Simulation summary

rev-vdW-DF2 run on 4H-SiC(0001), with one H on each top Si atom, band of the Si-H stretch of SiH bonded to three C (5 modes per cell) at the reacting site before the step Si-H* + MoO2Cl2 → Si-MoO2Cl* + HCl, 1.0 nm² cell (remark: not checked against measurements) finished: IIR per cell (E ⊥ surface) = 74 km/mol
r2SCAN on r2SCAN+rVV10 geometries run on uncovered (111) face of aluminum, surface Al atom (bonded to 6 Al, and to C of the adsorbate; 0.3 Å above the adsorbate-free surface's top heavy atom) beside intact adsorbed acetylacetone (enol), coverage 0.91 × 10¹⁴ cm⁻² finished: Al Bader charge (ground state) = 0.71 e, q_Bader(Al) with the core hole (hole charge included) = -0.62 e
rev-vdW-DF2 run on elementary step AlH2(CH3)* + * → AlH(CH3)* + H* on Al3Ti(110) with Al termination (remark: this method missed its lab check) finished: activation energy from the adsorbed reactant = 0.40 eV, ETS relative to the gas-phase reactant = -1.56 eV
ωB97M-V//r2SCAN+rVV10 run on hydroxylated monoclinic HfO2(-111), with 2.3 terminal OH and 2.3 bridging OH per nm², reaction O-H* + HfCp(NMe2)3 → O-Hf(NMe2)3* + CpH (first ligand exchange), 1.31 nm² cell (remark: not checked against measurements) finished: E_ads of the unreacted molecule (negative = bound) = -1.32 eV, energy change on going from the separated reactants to the separated products = -2.78 eV, energy change from separated reactants to products still adsorbed on the surface = -3.34 eV, ΔE_des of the gaseous product = 0.56 eV